{"compound": "Ni3Si", "space_group": "Pm-3m", "system": "W migration by the vacancy mechanism, on Ni's site, paired with a vacancy of Ni", "method": "optB86b-vdW on r²SCAN geometries", "remark": "not checked against measurements", "solute–vacancy binding energy (positive = attractive) [eV]": 0.20}
{"compound": "orthorhombic RhSi (rhodium monosilicide)", "space_group": "#62", "system": "vacancy-mediated Ni diffusion, Si sublattice, paired with V_Si, lattice parameters b < a < c", "method": "PBEsol on r²SCAN geometries", "remark": "not checked against measurements", "solute–vacancy binding energy (positive = attractive) [eV]": 0.14}
{"compound": "ScAl", "space_group": "Pm-3m", "system": "Nb migration by the vacancy mechanism, on Sc's site, paired with a vacancy of Sc", "method": "optB86b-vdW on r²SCAN geometries", "remark": "not checked against measurements", "solute–vacancy binding energy (positive = attractive) [eV]": 0.16}
{"compound": "orthorhombic TiSi (titanium monosilicide)", "space_group": "#62", "system": "vacancy-mediated Cu diffusion, substituting for Ti, with an Ti vacancy partner, cell setting b < c < a", "method": "RPBE on r²SCAN geometries", "remark": "not checked against measurements", "solute–vacancy binding energy (positive = attractive) [eV]": 0.24}
{"compound": "trigonal Ta2N (tantalum heminitride)", "space_group": "#162", "system": "vacancy-mediated Y diffusion, occupying the Ta lattice site, associated with a missing Ta atom", "method": "r2SCAN", "remark": "not checked against measurements", "solute–vacancy binding energy (positive = attractive) [eV]": 0.08}
{"compound": "hexagonal TiB2 (titanium diboride)", "space_group": "#191", "system": "vacancy-mediated Sc diffusion, occupying the Ti lattice site, associated with a missing Ti atom", "method": "PBEsol on r²SCAN geometries", "remark": "not checked against measurements; may not be converged with the cell's size", "solute–vacancy binding energy (positive = attractive) [eV]": -0.13}
{"compound": "orthorhombic Ni2Si (dinickel silicide)", "space_group": "#62", "system": "vacancy-mediated In diffusion, Ni sublattice, paired with V_Ni, lattice parameters b < a < c", "method": "RPBE on r²SCAN geometries", "remark": "not checked against measurements", "solute–vacancy binding energy (positive = attractive) [eV]": 0.38}
{"compound": "RhAl", "space_group": "Pm-3m", "system": "Ga migration by the vacancy mechanism, on Al's site, paired with a vacancy of Al", "method": "r2SCAN", "remark": "not checked against measurements", "solute–vacancy binding energy (positive = attractive) [eV]": 0.12}
{"compound": "cubic ZrC (zirconium(IV) carbide)", "space_group": "#225", "system": "vacancy-mediated Pd diffusion, occupying the Zr lattice site, associated with a missing Zr atom", "method": "PBEsol on r²SCAN geometries", "remark": "not checked against measurements", "solute–vacancy binding energy (positive = attractive) [eV]": 3.22}
{"compound": "cubic AlIr", "space_group": "#221", "system": "vacancy-mediated Cd diffusion, occupying the Al lattice site, associated with a missing Al atom", "method": "optB86b-vdW on r²SCAN geometries", "remark": "not checked against measurements", "solute–vacancy binding energy (positive = attractive) [eV]": -0.09}
{"compound": "tetragonal Al3Ru2", "space_group": "#139", "system": "vacancy-mediated Ti diffusion, occupying the Ru lattice site, associated with a missing Ru atom", "method": "PBEsol on r²SCAN geometries", "remark": "not checked against measurements; a structure wasn't relaxed in its final electronic state", "solute–vacancy binding energy (positive = attractive) [eV]": 0.02}
{"compound": "cubic HfC (hafnium(IV) carbide)", "space_group": "#225", "system": "vacancy-mediated Sn diffusion, occupying the Hf lattice site, associated with a missing Hf atom", "method": "RPBE on r²SCAN geometries", "remark": "not checked against measurements; a lower resting form isn't counted", "solute–vacancy binding energy (positive = attractive) [eV]": 1.40}
{"compound": "orthorhombic ZrSi2 (zirconium disilicide)", "space_group": "#63", "system": "vacancy-mediated W diffusion, on Zr's site, paired with a Zr vacancy, axes c < a < b", "method": "PBEsol on r²SCAN geometries", "remark": "not checked against measurements", "solute–vacancy binding energy (positive = attractive) [eV]": 0.41}
{"compound": "hexagonal VN (vanadium(III) nitride)", "space_group": "#187", "system": "vacancy-mediated In diffusion, occupying the V lattice site, associated with a missing V atom", "method": "PBEsol on r²SCAN geometries", "remark": "not checked against measurements; a structure wasn't relaxed in its final electronic state", "solute–vacancy binding energy (positive = attractive) [eV]": 0.71}
{"compound": "tetragonal Nb4N3", "space_group": "#139", "system": "vacancy-mediated Pd diffusion, occupying the Nb lattice site, associated with a missing Nb atom", "method": "r2SCAN", "remark": "not checked against measurements", "solute–vacancy binding energy (positive = attractive) [eV]": 0.50}
{"compound": "cubic AuAl2 (gold dialuminide)", "space_group": "#225", "system": "vacancy-mediated Li diffusion, occupying the Al lattice site, associated with a missing Al atom", "method": "PBEsol on r²SCAN geometries", "remark": "not checked against measurements", "solute–vacancy binding energy (positive = attractive) [eV]": 0.13}
{"compound": "HfB2", "space_group": "P6/mmm", "system": "Li migration by the vacancy mechanism, on Hf's site, paired with a vacancy of Hf", "method": "r2SCAN", "remark": "not checked against measurements; may not be converged with the cell's size", "solute–vacancy binding energy (positive = attractive) [eV]": -0.59}
{"compound": "hexagonal AlTi2N", "space_group": "#194", "system": "vacancy-mediated Ge diffusion, occupying the Al lattice site, associated with a missing Al atom", "method": "RPBE on r²SCAN geometries", "remark": "not checked against measurements", "solute–vacancy binding energy (positive = attractive) [eV]": 0.20}
{"compound": "cubic TiRu", "space_group": "#221", "system": "vacancy-mediated La diffusion, occupying the Ti lattice site, associated with a missing Ti atom", "method": "optB86b-vdW on r²SCAN geometries", "remark": "not checked against measurements", "solute–vacancy binding energy (positive = attractive) [eV]": 0.61}
{"compound": "cubic HfN (hafnium(III) nitride)", "space_group": "#225", "system": "vacancy-mediated Ir diffusion, occupying the Hf lattice site, associated with a missing Hf atom", "method": "r2SCAN", "remark": "not checked against measurements", "solute–vacancy binding energy (positive = attractive) [eV]": 0.07}
{"compound": "trigonal Ta2C (ditantalum carbide)", "space_group": "#164", "system": "vacancy-mediated Zn diffusion, occupying the Ta lattice site, associated with a missing Ta atom", "method": "optB86b-vdW on r²SCAN geometries", "remark": "not checked against measurements", "solute–vacancy binding energy (positive = attractive) [eV]": 0.83}